DFT results

Formula; System; Theory; Remark; Atomic s spin population ρs in the PAW sphere [electrons]; p component of the local spin magnetization in the PAW sphere [electrons]; d-projected spin population within the atomic PAW sphere [electrons]
amorphous InGaZnO4 (cooled at 3 K/ps); "In atom (neighbours O at 2.08, 2.14, 2.15, 2.22, 2.24 and 2.30 Å; nearest metal Zn at 2.92 Å; 4.73 Å from the defect) at an O vacancy (charge +1; the missing O was bonded to 1 Ga and 2 Zn; nearest metals Ga at 1.8 Å, Zn at 2.1 Å, Zn at 2.1 Å, Zn at 3.2 Å and Zn at 3.5 Å)"; HSE06 on r2SCAN geometries; "a learned potential made the glass; this form is never the stable one in HSE06"; 0.003; 0.000; 0.000